Task: estimate the LDA on r²SCAN+rVV10 geometries result for a slab model of the monoclinic Hf0.5Zr0.5O2 (001) surface (P21/c, free-standing, 6 cation layers) (Hf and Zr in alternate planes, 2×1 cell, bare, doped with 2 Y for Hf and 1 O vacancy per 53 Å² cell, dopants in the outermost cation layer at the face with the lower vacuum level before doping) (remark: not checked against measurements).
Answer: E_sol (from bixbyite Y2O3, releasing m-HfO2) -0.443 eV per Y and doping-induced change in the vacuum-level step (face with the higher undoped vacuum level minus face with the lower) 0.67 eV

Task: estimate the r²SCAN on r²SCAN+rVV10 geometries result for a free-standing (-111) film of 6 cation layers cut from monoclinic (P21/c) HfO2 (bare, doped with 2 Y for Hf and 1 O vacancy per 44 Å² cell, dopants in the middle layers) (remark: not checked against measurements).
Answer: E_sol (from bixbyite Y2O3, releasing m-HfO2) 0.823 eV per Y and unsigned change in vacuum-level step relative to the undoped film 0.52 eV